* KTlBr2 [P-3m1, No. 164]: GGA-PBE compression modulus 15 GPa
* CuTl5Se8 [P-42m, No. 111]: PET-MAD-S 1.6 (machine-learned potential) compression modulus 29 GPa
* L12 YIn3: PW91 compression modulus 54 GPa
* Tl2AuCuO2 [C2/m, No. 12]: PBE+U+D4 (remark: doubtful: it relaxed to a cell whose proportions differ from the given one's by over 8%) compression modulus 22 GPa